First-principles data

| crystal | space group | system | method | result |
|---|---|---|---|---|
| LiNpF4 | C2/c | - | r²SCAN | mean atomic volume 13.4 Å^3/atom |
| monoclinic KHgNiCl6 | C2, No. 5 | - | r2SCAN+U+rVV10 | enthalpy of formation -1.01 eV/atom |
| orthorhombic Ca5PtAu2 | Pbam, No. 55 | - | r²SCAN | nearest-neighbour Ca–Pt distance 2.83 angstrom; nearest-neighbour Ca–Au distance 3.06 angstrom |
| Nb4VMo3 | Pmmm | - | r²SCAN | avg. Bader charge (Nb) 0.43 e; avg. Bader charge (V) 0.28 e; avg. Bader charge (Mo) -0.66 e |
| HgAsS2 | C2 | - | r2SCAN+rVV10 | m_dh* 1.1 mₑ; N_v at room temperature 2.8e+19 cm⁻³; energy separation between the two highest valence bands 0.64 eV |
| triclinic K2SeS5 | P1, No. 1 | - | r2SCAN+rVV10 | electron effective mass 1.40 mₑ |
| monoclinic Na3PuS4 | P2/c, No. 13 | - | r²SCAN | calculated min. direct gap 0.43 eV; calculated fundamental gap including spin–orbit effects 0.38 eV |
| tetragonal LaAlSn2 | P4/mmm, No. 123 | - | r²SCAN | ratio of absorption cross-section to particle volume for a small sphere suspended in water at wavelengths of 400 to 700 nm 14 μm²/μm³; ratio of absorption cross-section to particle volume for a small sphere suspended in water at wavelengths of 700 to 1350 nm 2.6 μm²/μm³ |
| monoclinic NaLiMnO3 | C2/m, No. 12 | - | r2SCAN+U | mean atomic volume 9.4 Å^3/atom |
| triclinic TlRe3S4Cl2 | P-1, No. 2 | - | r2SCAN+rVV10 | B/G ratio 1.65; longitudinal sound velocity 2.58 km/s; shear-wave speed c_s 1.49 km/s; average acoustic velocity 1.66 km/s; Debye temperature θ_D 175 K; amorphous limit of the lattice thermal conductivity 0.39 W/mK |
| shandite Rh3Sn2S2 | - | - | r²SCAN | K_0 118 GPa |
| monoclinic Y6Ir2AuTe3 | C2/m, No. 12 | Mössbauer signal from 193Ir nuclei | r2SCAN+rVV10 | chemical isomer shift of Ir relative to iridium metal 3.34 mm/s |
| monoclinic Ba2Sr3Ag2 | C2/m, No. 12 | - | r²SCAN | barium 5p occupation number per atom 6.0; centroid of the occupied Ba 5p PDOS (E_F = 0) -14.57 eV; silver 4d occupation number per atom 9.9; centroid of the occupied Ag 4d PDOS (E_F = 0) -4.92 eV |
| tetragonal Hf2Rh9Sn | P4/mmm, No. 123 | - | r²SCAN | hyperbolic window width 0.00 eV; interband ε_2 averaged over 800–2500 nm 55 |
| Au2Zn2Bi | I4/mmm | - | r²SCAN | bismuth 6p occupation number per atom 3.5; centroid of the occupied Bi 6p PDOS (E_F = 0) -3.13 eV |
| Na2Se2 | P63/mmc | - | r2SCAN+rVV10 | m_h* (ab plane) 3.1 mₑ; c-axis hole effective mass 0.95 mₑ |